{"formula": "beta-chromium phosphate", "case": "at 300 K", "xc": "r2SCAN+U", "κL [W/(m·K)]": 33, "kL (no isotope scattering) [W/(m·K)]": 34, "lattice thermal conductivity at a grain size of 100 nm [W/(m·K)]": 18, "lattice thermal diffusivity αL [mm²/s]": 13, "constant-volume volumetric heat capacity ρc_v [MJ/(m³ K)]": 2.52, "anharmonic linewidth/frequency (heat-capacity-weighted, %)": 0.66}
{"formula": "Bi2 Ca1 O4", "sg": "C2/m", "case": "at 600 K", "xc": "r2SCAN+rVV10", "κL [W/(m·K)]": 2.1, "kL (no isotope scattering) [W/(m·K)]": 2.1, "lattice thermal conductivity at a grain size of 100 nm [W/(m·K)]": 1.9, "lattice thermal diffusivity αL [mm²/s]": 0.92, "constant-volume volumetric heat capacity ρc_v [MJ/(m³ K)]": 2.34, "anharmonic linewidth/frequency (heat-capacity-weighted, %)": 7.4}
{"formula": "Sm2SiO4Se", "sg": "Pbcm", "case": "at 300 K", "xc": "r²SCAN", "lattice thermal conductivity κL in the a direction [W/(m·K)]": 2.5, "lattice thermal conductivity along the b axis [W/(m·K)]": 3.6, "κL,c [W/(m·K)]": 2.2}
{"formula": "Ba2ZnS2F2", "sg": "P-4m2", "case": "at 300 K", "xc": "r²SCAN", "lattice thermal conductivity κL in the a direction [W/(m·K)]": 4.2, "lattice thermal conductivity along the b axis [W/(m·K)]": 4.2, "κL,c [W/(m·K)]": 2.5}
{"formula": "hafnium tritelluride", "sg": "P21/m", "case": "at 600 K", "xc": "r2SCAN+rVV10", "remark": "metallic, and in good metals electrons carry most of the heat; by r2SCAN, their part is 6.1 W/(m K) at 300 K; the lattice part leaves out scattering by electrons, so may be too high", "lattice thermal conductivity κL in the a direction [W/(m·K)]": 1.9, "lattice thermal conductivity along the b axis [W/(m·K)]": 3.1, "κL,c [W/(m·K)]": 0.44}
{"formula": "Lu2MgS4", "sg": "Fd-3m", "case": "at 300 K", "xc": "r²SCAN", "κL [W/(m·K)]": 8.9, "kL (no isotope scattering) [W/(m·K)]": 8.9, "lattice thermal conductivity at a grain size of 100 nm [W/(m·K)]": 3.8, "lattice thermal diffusivity αL [mm²/s]": 5.5, "constant-volume volumetric heat capacity ρc_v [MJ/(m³ K)]": 1.61, "anharmonic linewidth/frequency (heat-capacity-weighted, %)": 1.1}
{"formula": "Zn2GaO2N", "sg": "Cmc21", "case": "at 600 K", "xc": "r²SCAN", "κL [W/(m·K)]": 16, "kL (no isotope scattering) [W/(m·K)]": 16, "lattice thermal conductivity at a grain size of 100 nm [W/(m·K)]": 8.5, "lattice thermal diffusivity αL [mm²/s]": 4.8, "constant-volume volumetric heat capacity ρc_v [MJ/(m³ K)]": 3.29, "anharmonic linewidth/frequency (heat-capacity-weighted, %)": 2.3}
{"formula": "zinc thioaluminate", "sg": "I-4", "case": "at 600 K", "xc": "r²SCAN", "lattice thermal conductivity κL in the a direction [W/(m·K)]": 6.2, "lattice thermal conductivity along the b axis [W/(m·K)]": 6.2, "κL,c [W/(m·K)]": 7.0}
{"formula": "magnesium manganite", "sg": "I41/a", "case": "at 300 K", "xc": "r2SCAN+U", "κL [W/(m·K)]": 16, "kL (no isotope scattering) [W/(m·K)]": 16, "lattice thermal conductivity at a grain size of 100 nm [W/(m·K)]": 8.8, "lattice thermal diffusivity αL [mm²/s]": 5.5, "constant-volume volumetric heat capacity ρc_v [MJ/(m³ K)]": 2.88, "anharmonic linewidth/frequency (heat-capacity-weighted, %)": 1.2}
{"formula": "Mn2 Se4 Sn1", "sg": "Pnma", "case": "at 300 K", "xc": "r2SCAN+rVV10", "κL [W/(m·K)]": 1.2, "kL (no isotope scattering) [W/(m·K)]": 1.3, "lattice thermal conductivity at a grain size of 100 nm [W/(m·K)]": 0.97, "lattice thermal diffusivity αL [mm²/s]": 0.76, "constant-volume volumetric heat capacity ρc_v [MJ/(m³ K)]": 1.63, "anharmonic linewidth/frequency (heat-capacity-weighted, %)": 3.7}
{"formula": "B16 Co5", "sg": "Pmma", "case": "at 600 K", "xc": "r²SCAN", "remark": "metallic, and in good metals electrons carry most of the heat; the lattice part leaves out scattering by electrons, so may be too high", "κL [W/(m·K)]": 6.9, "kL (no isotope scattering) [W/(m·K)]": 7.1, "lattice thermal conductivity at a grain size of 100 nm [W/(m·K)]": 5.5, "lattice thermal diffusivity αL [mm²/s]": 1.4, "constant-volume volumetric heat capacity ρc_v [MJ/(m³ K)]": 4.95, "anharmonic linewidth/frequency (heat-capacity-weighted, %)": 2.0}
{"formula": "Ba5Ru2O9Cl2", "sg": "P63/mmc", "case": "at 300 K", "xc": "r²SCAN", "lattice thermal conductivity κL in the a direction [W/(m·K)]": 1.3, "lattice thermal conductivity along the b axis [W/(m·K)]": 1.3, "κL,c [W/(m·K)]": 0.71}